First-principles data

Compound & Space group & System & Theory & Remark & Result \\
\hline
monoclinic hafnia & P21/c & Ca_Hf–Cu_i complex, defect charge of +1 & DFT (r2SCAN) & such values missed their lab check & initial-state O 1s core-level binding energy shift relative to the pristine crystal for an atom 1.6 Å from the defect center 1.19 eV; initial-state O 1s core-level binding energy shift relative to the pristine crystal for an atom 1.7 Å from the defect center 1.17 eV; initial-state O 1s core-level binding energy shift relative to the pristine crystal for an atom 2.1 Å from the defect center -0.17 eV; initial-state O 1s core-level binding energy shift relative to the pristine crystal for an atom 2.5 Å from the defect center -0.18 eV; initial-state O 1s core-level binding energy shift relative to the pristine crystal for an atom 2.7 Å from the defect center 1.61 eV; initial-state ΔEB(O 1s), defective minus perfect crystal, for a single atom 2.8 Å from the defect centre (lower signed value of 2 site types there) -0.23 eV \\
monoclinic zirconium dioxide & - & Hf_Zr–Y_Zr complex, defect charge of -1 & DFT (r2SCAN) & such values missed their lab check & initial-state O 1s core-level binding energy shift relative to the pristine crystal for an atom 0.9 Å from the defect center -0.37 eV; initial-state O 1s core-level binding energy shift relative to the pristine crystal for an atom 2.2 Å from the defect center -0.17 eV; initial-state O 1s core-level binding energy shift relative to the pristine crystal for an atom 2.4 Å from the defect center -0.44 eV; initial-state O 1s core-level binding energy shift relative to the pristine crystal for an atom 2.5 Å from the defect center -0.18 eV; initial-state O 1s core-level binding energy shift relative to the pristine crystal for an atom 2.8 Å from the defect center -0.17 eV; initial-state O 1s core-level binding energy shift relative to the pristine crystal for an atom 2.9 Å from the defect center -0.26 eV \\